{"formula": "Mo/o-Hf0.5Zr0.5O2/Mo stack in short circuit ((001)-oriented Pca2_1 film, (110)-oriented metal)", "case": "single-domain ordered alloy 8 cation planes thick, atomically sharp interfaces, body-centered cubic molybdenum strained to the film, top contact with yttrium replacing every outermost cation and 1/2 oxygen removed per replaced cation, polarization measured from cubic fluorite and directed toward that contact", "xc": "RPBE on r2SCAN+rVV10 geometries", "remark": "the same calculation in HSE06 missed its lab check", "Schottky barrier for electrons Φ_Bn (P away from the contact) [eV]": 1.32, "conduction-band offset from the electrode Fermi level (P toward the interface) [eV]": 0.77, "E_F − E_V at the interface that the polarisation points away from [eV]": 2.81, "hole barrier height for polarization directed toward the interface [eV]": 3.36}
{"formula": "W/o-Hf0.5Zr0.5O2/W stack in short circuit ((001)-oriented Pca2_1 film, (110)-oriented metal)", "case": "8 cation planes thick, ordered alloy, bcc W strained to fit the film, abrupt single-domain model, polarization counted from cubic fluorite, with Ta in place of all the outermost cations and 1/2 O added for each outermost cation at its top interface, polarized toward the top interface", "xc": "r2SCAN+rVV10", "remark": "the same calculation in HSE06 missed its lab check", "Schottky barrier for electrons Φ_Bn (P away from the contact) [eV]": 1.55, "conduction-band offset from the electrode Fermi level (P toward the interface) [eV]": 1.21, "E_F − E_V at the interface that the polarisation points away from [eV]": 3.06, "hole barrier height for polarization directed toward the interface [eV]": 3.40}
{"formula": "(001)-oriented SrVO3/P4mm-PbTiO3/SrVO3 heterostructure with VO2-terminated electrodes under short-circuit boundary conditions", "case": "17 cation layers, PbO-terminated, cubic perovskite SrVO3 strained to match the film, abrupt interfaces, single domain", "xc": "HSE06 band edges on the r2SCAN+rVV10 line-up", "remark": "this method missed its lab check; carriers spilled into the film in r2SCAN+rVV10, so barriers and fields reflect a pinned band edge, not the interface", "Schottky barrier for electrons Φ_Bn (P away from the contact) [eV]": 1.19, "conduction-band offset from the electrode Fermi level (P toward the interface) [eV]": 0.04, "E_F − E_V at the interface that the polarisation points away from [eV]": 1.71, "hole barrier height for polarization directed toward the interface [eV]": 2.85}
{"formula": "NbN/Zn0.67Mg0.33O/NbN stack in short circuit ((0001)-oriented wurtzite film, N-terminated (111) electrodes)", "case": "single-domain film of 8 cation layers, zigzag-chain ordering of the minority cation, abrupt interfaces, rocksalt NbN coherently strained to the film", "xc": "r2SCAN+rVV10", "remark": "the same calculation in HSE06 missed its lab check; an electrode reconstructed; a band edge is near the Fermi level in r2SCAN+rVV10, so carriers may spill into the film", "Schottky barrier for electrons Φ_Bn (P away from the contact) [eV]": 0.06, "conduction-band offset from the electrode Fermi level (P toward the interface) [eV]": 0.27, "E_F − E_V at the interface that the polarisation points away from [eV]": 2.09, "hole barrier height for polarization directed toward the interface [eV]": 1.88}
{"formula": "a shorted capacitor of polar (Pca21) ZrO2 (001) between Al(111) electrodes", "case": "8 cation planes thick, fcc Al strained to fit the film, abrupt single-domain model, polarization counted from cubic fluorite", "xc": "PBEsol on r2SCAN+rVV10 geometries", "remark": "the same calculation in HSE06 missed its lab check; the electrode is strained by up to 6.5%", "Schottky barrier for electrons Φ_Bn (P away from the contact) [eV]": 1.15, "conduction-band offset from the electrode Fermi level (P toward the interface) [eV]": 1.22, "E_F − E_V at the interface that the polarisation points away from [eV]": 2.65, "hole barrier height for polarization directed toward the interface [eV]": 2.59}
{"formula": "(001)-oriented SrRuO3/P4mm-PbTiO3/SrRuO3 heterostructure with SrO-terminated electrodes under short-circuit boundary conditions", "case": "21 cation layers, TiO2-terminated, cubic perovskite SrRuO3 strained to match the film, abrupt interfaces, single domain", "xc": "HSE06 band edges on the r2SCAN+rVV10 line-up", "remark": "this method missed its lab check; sensitive to spin; carriers spilled into the film in r2SCAN+rVV10, so barriers and fields reflect a pinned band edge, not the interface", "Schottky barrier for electrons Φ_Bn (P away from the contact) [eV]": 2.05, "conduction-band offset from the electrode Fermi level (P toward the interface) [eV]": 0.29, "E_F − E_V at the interface that the polarisation points away from [eV]": 0.78, "hole barrier height for polarization directed toward the interface [eV]": 2.55}
{"formula": "a shorted capacitor of wurtzite Ga0.67Sc0.33N (0001) between Ta-ended TaN(111) electrodes", "case": "8 cation planes thick, ordered alloy with zigzag chains of the rarer cation, rock-salt TaN strained to fit the film, single domain", "xc": "PBEsol with a finer k-mesh on r2SCAN+rVV10 geometries", "remark": "the same calculation in HSE06 missed its lab check; the electrode is strained by up to 6.5%; an interface reacted", "Schottky barrier for electrons Φ_Bn (P away from the contact) [eV]": 1.49, "conduction-band offset from the electrode Fermi level (P toward the interface) [eV]": 0.79, "E_F − E_V at the interface that the polarisation points away from [eV]": 1.50, "hole barrier height for polarization directed toward the interface [eV]": 2.20}
{"formula": "wurtzite Al0.75Sc0.25N(0001) thin-film capacitor with its top and bottom Cu(111) electrodes shorted together", "case": "film: 8 cation layers, single domain, alloy ordering: zigzag minority-cation chains, electrodes: FCC Cu strained to film, interfaces: abrupt", "xc": "LDA on r2SCAN+rVV10 geometries", "remark": "the same calculation in HSE06 missed its lab check", "Schottky barrier for electrons Φ_Bn (P away from the contact) [eV]": 1.77, "conduction-band offset from the electrode Fermi level (P toward the interface) [eV]": 1.80, "E_F − E_V at the interface that the polarisation points away from [eV]": 1.74, "hole barrier height for polarization directed toward the interface [eV]": 1.72}
{"formula": "a shorted capacitor of wurtzite Al0.67Sc0.33N (0001) on Pt(111) and under Ti-ended TiN(111)", "case": "8 cation planes thick, ordered alloy with zigzag chains of the rarer cation, fcc Pt and rock-salt TiN strained to fit the film, abrupt single-domain model, polarized toward the top interface", "xc": "PBEsol on r2SCAN+rVV10 geometries", "remark": "the same calculation in HSE06 missed its lab check; the top electrode is strained by up to 5.6%", "Schottky barrier for electrons Φ_Bn (P away from the contact) [eV]": 1.57, "conduction-band offset from the electrode Fermi level (P toward the interface) [eV]": 1.43, "E_F − E_V at the interface that the polarisation points away from [eV]": 1.24, "hole barrier height for polarization directed toward the interface [eV]": 1.38}
{"formula": "ZrN/Al0.67Sc0.33N/ZrN stack in short circuit ((0001)-oriented wurtzite film, Zr-terminated (111) electrodes)", "case": "single-domain film of 8 cation layers, zigzag-chain ordering of the minority cation, abrupt interfaces, rocksalt ZrN coherently strained to the film", "xc": "LDA on r2SCAN+rVV10 geometries", "remark": "the same calculation in HSE06 missed its lab check; a band edge may be pinned at the Fermi level", "Schottky barrier for electrons Φ_Bn (P away from the contact) [eV]": 0.58, "conduction-band offset from the electrode Fermi level (P toward the interface) [eV]": 0.18, "E_F − E_V at the interface that the polarisation points away from [eV]": 2.09, "hole barrier height for polarization directed toward the interface [eV]": 2.49}
{"formula": "shorted MIM structure with iridium-terminated IrAl(001) plates and a (001)-oriented P4mm BaTiO3 insulator", "case": "t_FE = 17 cation layers, BaO-terminated, IrAl (CsCl type) strained to the FE lattice, sharp interfaces, single domain", "xc": "RPBE on r2SCAN+rVV10 geometries", "remark": "the same calculation in HSE06 missed its lab check; the electrode is strained by up to 6.2%; carriers spilled into the film in r2SCAN+rVV10, so barriers and fields reflect a pinned band edge, not the interface", "Schottky barrier for electrons Φ_Bn (P away from the contact) [eV]": -0.31, "conduction-band offset from the electrode Fermi level (P toward the interface) [eV]": 0.57, "E_F − E_V at the interface that the polarisation points away from [eV]": 2.24, "hole barrier height for polarization directed toward the interface [eV]": 1.35}
{"formula": "w-AlN(0001) capacitor with SrO-terminated SrMoO3(001) electrodes under short-circuit boundary conditions", "case": "8 cation planes thick, cubic perovskite SrMoO3 strained to fit the film, single domain", "xc": "PBEsol with a finer k-mesh on r2SCAN+rVV10 geometries", "remark": "the same calculation in HSE06 missed its lab check; an electrode reconstructed; an interface reacted; sensitive to spin", "Schottky barrier for electrons Φ_Bn (P away from the contact) [eV]": 3.47, "conduction-band offset from the electrode Fermi level (P toward the interface) [eV]": 0.29, "E_F − E_V at the interface that the polarisation points away from [eV]": 0.62, "hole barrier height for polarization directed toward the interface [eV]": 3.80}